the reaction SiHCl2* → SiHCl* + Cl* on Ir(111) by harmonic transition-state theory on RPBE//rev-vdW-DF2 -> log10(k$_{f}$/s⁻¹) at 200 °C 7.2, log10(k$_{f}$/s⁻¹) at 300 °C 8.1, log10(k$_{f}$/s⁻¹) at 400 °C 8.7, lg(k$_{rev}$/s⁻¹) at 300 °C, site-normalised, unit coverages 7.1
BHOC(CH$_{3}$)(CHC(CH$_{3}$)(O))* → acac* + BH* on Rh(211), acac: acetylacetonate by harmonic transition-state theory on r2SCAN+rVV10//rev-vdW-DF2 (remark: the same calculation in rev-vdW-DF2 missed its lab check on barriers; a bond is so stretched that an adsorbate may be little more than its pieces; the slab's lower magnetic state isn't used; further bonds break past the saddle) -> log10(k$_{f}$/s⁻¹) at 200 °C 7.7, log10(k$_{f}$/s⁻¹) at 300 °C 8.6, log10(k$_{f}$/s⁻¹) at 400 °C 9.2
conversion of IrF$_{2}$* + H* into IrF* + HF* on the Si-terminated IrSi(011) slab (bulk cell with b < a < c) by harmonic transition-state theory on rev-vdW-DF2 (remark: this method missed its lab check on barriers; an earlier saddle may be higher) -> log₁₀(k$_{1}$/s⁻¹), forward step, per site with θ = 1 for each adsorbed reactant, T = 200 °C 11.8, log₁₀(k$_{1}$/s⁻¹), forward step, per site with θ = 1 for each adsorbed reactant, T = 300 °C 11.9, log₁₀(k$_{1}$/s⁻¹), forward step, per site with θ = 1 for each adsorbed reactant, T = 400 °C 12.0, lg(k$_{rev}$/s⁻¹) at 300 °C, site-normalised, unit coverages 7.9
splitting of chemisorbed Al(CH$_{3}$O)I$_{2}$ into adsorbed Al(CH$_{3}$O)I and an iodine adatom on Al-terminated Al$_{3}$Ta(110) by harmonic transition-state theory on rev-vdW-DF2 (remark: this method missed its lab check on barriers) -> log10(k$_{f}$/s⁻¹) at 200 °C 7.4, log10(k$_{f}$/s⁻¹) at 300 °C 8.3, log10(k$_{f}$/s⁻¹) at 400 °C 8.9, lg(k$_{rev}$/s⁻¹) at 300 °C, site-normalised, unit coverages 12.0, common logarithm of the reaction probability per molecule striking the surface from the gas at 300 °C 0.0
the reaction Al(CH3CH(CH2)CH3)2(acac)* → Al(CH3CH(CH2)CH3)2* + acac* on Al/Rh-terminated RhAl(110), acac: acetylacetonate by harmonic transition-state theory on RPBE//rev-vdW-DF2 (remark: the barrier may be too low, as DFT didn't follow the whole path; DFT didn't follow the whole path; the reactant is unbound in this method, so this means little) -> log10(k$_{f}$/s⁻¹) at 200 °C 10.9, log10(k$_{f}$/s⁻¹) at 300 °C 11.9, log10(k$_{f}$/s⁻¹) at 400 °C 12.5
the reaction NO* → N* + O* on Ru(10-11) by harmonic transition-state theory on RPBE//rev-vdW-DF2 -> log10(k$_{f}$/s⁻¹) at 200 °C 11.6, log10(k$_{f}$/s⁻¹) at 300 °C 11.9, log10(k$_{f}$/s⁻¹) at 400 °C 12.1, lg(k$_{rev}$/s⁻¹) at 300 °C, site-normalised, unit coverages -7.5
BF$_{2}$(ads) → BF(ads) + F(ads) on the Mo(111) surface by harmonic transition-state theory on optB88-vdW//rev-vdW-DF2 (remark: the same calculation in rev-vdW-DF2 missed its lab check on barriers) -> log10(k$_{f}$/s⁻¹) at 200 °C 8.0, log10(k$_{f}$/s⁻¹) at 300 °C 8.9, log10(k$_{f}$/s⁻¹) at 400 °C 9.5, lg(k$_{rev}$/s⁻¹) at 300 °C, site-normalised, unit coverages 4.5
the reaction CH3CH* → CH3* + CH* on Si-terminated TaSi2(10-12) by harmonic transition-state theory on rev-vdW-DF2 (remark: this method missed its lab check on barriers) -> log10(k$_{f}$/s⁻¹) at 200 °C -4.0, log10(k$_{f}$/s⁻¹) at 300 °C -1.0, log10(k$_{f}$/s⁻¹) at 400 °C 1.2, lg(k$_{rev}$/s⁻¹) at 300 °C, site-normalised, unit coverages -5.3
N(CH$_{3}$)$_{2}$(a) → CH$_{3}$NCH$_{2}$(a) + H(a) on CoAl(110)-Al/Co by harmonic transition-state theory on RPBE//rev-vdW-DF2 -> log10(k$_{f}$/s⁻¹) at 200 °C 10.2, log10(k$_{f}$/s⁻¹) at 300 °C 10.7, log10(k$_{f}$/s⁻¹) at 400 °C 11.1, lg(k$_{rev}$/s⁻¹) at 300 °C, site-normalised, unit coverages 3.4
the reaction Ni(dmap)* → Ni* + dmap* on Ni/Si-terminated NiSi(111), dmap: 1-dimethylamino-2-propoxide by harmonic transition-state theory on rev-vdW-DF2 (remark: this method missed its lab check on barriers) -> log10(k$_{f}$/s⁻¹) at 200 °C 1.7, log10(k$_{f}$/s⁻¹) at 300 °C 3.7, log10(k$_{f}$/s⁻¹) at 400 °C 5.1, lg(k$_{rev}$/s⁻¹) at 300 °C, site-normalised, unit coverages 6.7
reaction CoCp(CO)2* → CoCp(CO)* + CO* on Si-terminated CoSi2(111) by harmonic transition-state theory on optB88-vdW//rev-vdW-DF2 (remark: the same calculation in rev-vdW-DF2 missed its lab check on barriers) -> log10(k$_{f}$/s⁻¹) at 200 °C 3.9, log10(k$_{f}$/s⁻¹) at 300 °C 5.5, log10(k$_{f}$/s⁻¹) at 400 °C 6.6, lg(k$_{rev}$/s⁻¹) at 300 °C, site-normalised, unit coverages -2.6, common logarithm of the reaction probability per molecule striking the surface from the gas at 300 °C -1.8
CH$_{3}$O(a) → CH$_{3}$(a) + O(a) on Al$_{3}$Sc(111)-Al/Sc by harmonic transition-state theory on RPBE//rev-vdW-DF2 -> log10(k$_{f}$/s⁻¹) at 200 °C 4.3, log10(k$_{f}$/s⁻¹) at 300 °C 6.1, log10(k$_{f}$/s⁻¹) at 400 °C 7.3, lg(k$_{rev}$/s⁻¹) at 300 °C, site-normalised, unit coverages -5.3
conversion of Mo((CH$_{3}$)$_{3}$CN) to Mo plus (CH$_{3}$)$_{3}$CN (all adsorbed) on a Mo$_{5}$Si$_{3}$(110) slab terminated by Si atoms by harmonic transition-state theory on optB88-vdW//rev-vdW-DF2 (remark: the same calculation in rev-vdW-DF2 missed its lab check on barriers; the saddle has no imaginary mode on a rigid slab) -> log10(k$_{f}$/s⁻¹) at 200 °C -2.5, log10(k$_{f}$/s⁻¹) at 300 °C 0.2, log10(k$_{f}$/s⁻¹) at 400 °C 2.0, lg(k$_{rev}$/s⁻¹) at 300 °C, site-normalised, unit coverages 4.1
the reaction Nb(CH3)3Cl2* → Nb(CH3)3Cl* + Cl* on Si-terminated NbSi2(10-12) by harmonic transition-state theory on optB88-vdW//rev-vdW-DF2 (remark: the same calculation in rev-vdW-DF2 missed its lab check on barriers; the barrier may be too low, as DFT didn't follow the whole path) -> log10(k$_{f}$/s⁻¹) at 200 °C 10.9, log10(k$_{f}$/s⁻¹) at 300 °C 11.3, log10(k$_{f}$/s⁻¹) at 400 °C 11.6, lg(k$_{rev}$/s⁻¹) at 300 °C, site-normalised, unit coverages 5.9, common logarithm of the reaction probability per molecule striking the surface from the gas at 300 °C 0.0
surface-mediated loss of the CH$_{3}$CH(CH$_{3}$)NC(CH$_{3}$)NC(CH$_{3}$)CH$_{3}$ ligand, Ni(CH$_{3}$CH(CH$_{3}$)NC(CH$_{3}$)NC(CH$_{3}$)CH$_{3}$)* → Ni* + CH$_{3}$CH(CH$_{3}$)NC(CH$_{3}$)NC(CH$_{3}$)CH$_{3}$*, on Al/Ni-terminated NiAl(110) by harmonic transition-state theory on optB88-vdW//rev-vdW-DF2 (remark: the same calculation in rev-vdW-DF2 missed its lab check on barriers) -> log10(k$_{f}$/s⁻¹) at 200 °C 5.9, log10(k$_{f}$/s⁻¹) at 300 °C 7.1, log10(k$_{f}$/s⁻¹) at 400 °C 7.9, lg(k$_{rev}$/s⁻¹) at 300 °C, site-normalised, unit coverages 10.0
surface reaction TiNI$_{3}$(ads) + H(ads) → TiNI$_{2}$(ads) + HI(ads) on N/Ti-terminated TiN(100) by harmonic transition-state theory on r2SCAN+rVV10//rev-vdW-DF2 (remark: the same calculation in rev-vdW-DF2 missed its lab check on barriers) -> log₁₀(k$_{1}$/s⁻¹), forward step, per site with θ = 1 for each adsorbed reactant, T = 200 °C -5.0, log₁₀(k$_{1}$/s⁻¹), forward step, per site with θ = 1 for each adsorbed reactant, T = 300 °C -1.8, log₁₀(k$_{1}$/s⁻¹), forward step, per site with θ = 1 for each adsorbed reactant, T = 400 °C 0.5, lg(k$_{rev}$/s⁻¹) at 300 °C, site-normalised, unit coverages 12.0
surface reaction SiCl$_{2}$F$_{2}$* → SiCl$_{2}$F* + F* on the Si-terminated PtSi(011) surface (axes b < a < c) by harmonic transition-state theory on r2SCAN+rVV10//rev-vdW-DF2 (remark: the same calculation in rev-vdW-DF2 missed its lab check on barriers) -> log10(k$_{f}$/s⁻¹) at 200 °C 3.7, log10(k$_{f}$/s⁻¹) at 300 °C 5.2, log10(k$_{f}$/s⁻¹) at 400 °C 6.3, lg(k$_{rev}$/s⁻¹) at 300 °C, site-normalised, unit coverages -6.8, common logarithm of the reaction probability per molecule striking the surface from the gas at 300 °C -7.9
surface dissociation of adsorbed Si$_{2}$ to 2 adsorbed Si atoms on the aluminum-terminated (110) facet of Al$_{3}$Ti by harmonic transition-state theory on rev-vdW-DF2 (remark: this method missed its lab check on barriers) -> log10(k$_{f}$/s⁻¹) at 200 °C 10.2, log10(k$_{f}$/s⁻¹) at 300 °C 10.7, log10(k$_{f}$/s⁻¹) at 400 °C 11.0, lg(k$_{rev}$/s⁻¹) at 300 °C, site-normalised, unit coverages 9.0
Al(C$_{2}$H$_{5}$)$_{3}$F(a) → Al(C$_{2}$H$_{5}$)$_{3}$(a) + F(a) on IrAl(110)-Al/Ir by harmonic transition-state theory on optB88-vdW//rev-vdW-DF2 (remark: the same calculation in rev-vdW-DF2 missed its lab check on barriers; a bond is so stretched that an adsorbate may be little more than its pieces) -> log10(k$_{f}$/s⁻¹) at 200 °C -2.1, log10(k$_{f}$/s⁻¹) at 300 °C 0.6, log10(k$_{f}$/s⁻¹) at 400 °C 2.6, lg(k$_{rev}$/s⁻¹) at 300 °C, site-normalised, unit coverages 2.0
the reaction Ni(CO)2* → Ni(CO)* + CO* on Ni-terminated δ-Ni2Si(100) (axes b < a < c) by harmonic transition-state theory on RPBE//rev-vdW-DF2 -> log10(k$_{f}$/s⁻¹) at 200 °C 12.1, log10(k$_{f}$/s⁻¹) at 300 °C 12.3, log10(k$_{f}$/s⁻¹) at 400 °C 12.4, lg(k$_{rev}$/s⁻¹) at 300 °C, site-normalised, unit coverages 7.6
CH$_{3}$CH$_{2}$CH$_{2}$CH(ads) → CH$_{3}$CH$_{2}$CH$_{2}$C(ads) + H(ads) on the W(110) surface by harmonic transition-state theory on rev-vdW-DF2 (remark: this method missed its lab check on barriers) -> log10(k$_{f}$/s⁻¹) at 200 °C 11.4, log10(k$_{f}$/s⁻¹) at 300 °C 11.8, log10(k$_{f}$/s⁻¹) at 400 °C 12.2, lg(k$_{rev}$/s⁻¹) at 300 °C, site-normalised, unit coverages 3.9
the reaction Al(CH3CH(CH2)CH3)(iPr-amd)* → Al(CH3CH(CH2)CH3)* + iPr-amd* on Al-terminated θ-CuAl2(001), iPr-amd: N,N'-diisopropylacetamidinate by harmonic transition-state theory on RPBE//rev-vdW-DF2 (remark: the saddle has no imaginary mode on a rigid slab; DFT didn't follow the whole path) -> log10(k$_{f}$/s⁻¹) at 200 °C 3.7, log10(k$_{f}$/s⁻¹) at 300 °C 5.4, log10(k$_{f}$/s⁻¹) at 400 °C 6.6, lg(k$_{rev}$/s⁻¹) at 300 °C, site-normalised, unit coverages -1.7
CH$_{3}$CH$_{2}$CH$_{2}$CH$_{3}$(a) → CH$_{3}$CH$_{2}$CH$_{2}$CH$_{2}$(a) + H(a) on CoSi(100)-Co/Si by harmonic transition-state theory on optB88-vdW//rev-vdW-DF2 (remark: the same calculation in rev-vdW-DF2 missed its lab check on barriers; the barrier may be too low, as DFT didn't follow the whole path) -> log10(k$_{f}$/s⁻¹) at 200 °C 4.1, log10(k$_{f}$/s⁻¹) at 300 °C 5.5, log10(k$_{f}$/s⁻¹) at 400 °C 6.5, lg(k$_{rev}$/s⁻¹) at 300 °C, site-normalised, unit coverages 7.3, common logarithm of the reaction probability per molecule striking the surface from the gas at 300 °C -4.9
reaction Ta((CH3)3CN)(NH)* → Ta((CH3)3CN)N* + H* on N-terminated ε-TaN(10-11) by harmonic transition-state theory on RPBE//rev-vdW-DF2 -> log10(k$_{f}$/s⁻¹) at 200 °C 3.1, log10(k$_{f}$/s⁻¹) at 300 °C 4.7, log10(k$_{f}$/s⁻¹) at 400 °C 5.9, lg(k$_{rev}$/s⁻¹) at 300 °C, site-normalised, unit coverages -0.3